{"compound": "YPd6Si4", "space_group": "P-6m2, #187", "method": "r²SCAN", "bulk modulus B [GPa]": 172}